Computed values

At the HSE06 + spin-orbit coupling level, hole carriers in CdGa2SnAs4 (I-42m) shows a Seebeck coefficient (1e+18 cm⁻³ doping, 900 K) of 312 μV/K, a Seebeck coefficient (1e+19 cm⁻³ doping, 900 K) of 417 μV/K, a Seebeck coefficient (1e+20 cm⁻³ doping, 900 K) of 240 μV/K and a Seebeck coefficient (1e+21 cm⁻³ doping, 900 K) of 106 μV/K.
At the HSE06 + spin-orbit coupling level, electrons in Ag4Bi3InS8 (R-3m) shows a Seebeck coefficient (1e+18 cm⁻³ doping, 900 K) of 21 μV/K, a Seebeck coefficient (1e+19 cm⁻³ doping, 900 K) of -12 μV/K and a Seebeck coefficient (1e+20 cm⁻³ doping, 900 K) of -83 μV/K.